Calculated properties

crystal & space group & method & remark & energy of formation [eV/atom] \\
\hline
Sn5S2Se2Te & R-3m, #166 & PET-OMat-S (machine-learned potential) & - & -0.39 \\
Ti2ZrC3 & I4/mmm, #139 & rSCAN & doubtful: it includes the strain energy of another functional's geometry & -0.96 \\